## amorphous hydrogenated silicon carbide (a-SiC:H) containing 42 at.% hydrogen (Si40C44H60 model), reaction Si-C + HCl → Si-Cl + H-C of one molecule with one Si-C bond, attack at Si in 4-fold C coordination, breaking a typical 1.88 Å bond to C, which has 2 H and 2 Si nearest neighbors and bond angles of 107°, 108° and 111° with that bond
rev-vdW-DF2 on r²SCAN+rVV10 geometries results
remark: barely checked against measurements; the glass is a bond-switching model; probably about 0.2 eV too low, to judge by coupled cluster on molecules
relative TS energy ΔETS (w.r.t. the gas-phase reactant and guest-free glass): 1.94 eV
activation energy relative to the molecule's lowest-energy state next to the bond: 2.24 eV

## amorphous As2Se3, reaction As-Se + H2 → As-H + H-Se of one molecule with one As-Se bond, lowest found in a search over such bonds
rev-vdW-DF2 on r²SCAN+rVV10 geometries results
remark: barely checked against measurements; a learned potential made the glass; probably about 0.2 eV too low, to judge by coupled cluster on molecules
relative TS energy ΔETS (w.r.t. the gas-phase reactant and guest-free glass): 1.01 eV

## (0001) face of beta-Si3N4 carrying 6.0 NH2 and 6.0 NH groups per square nanometer, etch step (*N)2(*NH)Si(CH3) + HF(g) + H2O(g) → (*N)2SiF(CH3)···*NH2 + H2O(g) (HF adding across the Si-N back bond (to *NH), with H2O as the proton's relay), periodic slab with a lateral area of 1.50 nm²
RPBE//r²SCAN+rVV10 results
remark: r2SCAN+rVV10 missed its lab check on barriers
transition state energy ETS referenced to the free reactants: 0.99 eV
Ea,rev (from an intermediate): 0.30 eV

## α-cristobalite SiO2 cut along the (101) plane and hydroxylated to 4.9 Q³ Si–OH groups per nm², etch step (*O)SiF3 + HCl(g) + H2O(g) → *OH + H2O(g) + SiClF3(g) (HCl breaking the last Si-O back bond, with H2O as the proton's relay; once the site has reacted with 2 HF), periodic slab with a lateral area of 1.63 nm²
HSE06-D3(BJ)//r²SCAN+rVV10 with a CCSD(T) cluster correction results
remark: r2SCAN+rVV10 missed its lab check on barriers; a higher saddle may lie on the way; the saddle covers only a later part of the step; the saddle may be that of another motion
transition state energy ETS referenced to the free reactants: 0.29 eV